BrGdH2O2 (No. 11) | r2SCAN+rVV10 | E above hull 0.0 meV/atom | cohesive energy per atom 4.89 eV per atom | volumetric mass density 5.93 g cm⁻³
RuVZr (No. 74) | DFT (r2SCAN) | ε″ (interband, 0.5 eV) 45 | ε″ (interband, 0.75 eV) 50 | ε″ (interband, 1 eV) 41 | ε″ (interband, 1.25 eV) 45 | ε″ (interband, 1.5 eV) 45 | ε″ (interband, 2 eV) 36
Cl2F4PdRb2 (No. 139) | r2SCAN shifted to the HSE06 gap | energy at which direct absorption first reaches 1 per micrometre 3.77 eV | calculated E_onset − Eg 0.91 eV | energy at which direct absorption first reaches 10 per micrometre 3.86 eV | absorption coefficient at 589 nm from direct transitions 0.00 per μm | theoretical maximum power conversion efficiency of a 0.5 μm thick solar cell from direct absorption 1.4 %
CaNp2O9Rb3 (No. 156) | r2SCAN+U | minimum neptunium–oxygen bond distance d_min 1.96 Å | minimum calcium–oxygen bond distance d_min 2.33 Å | minimum rubidium–oxygen bond distance d_min 3.02 Å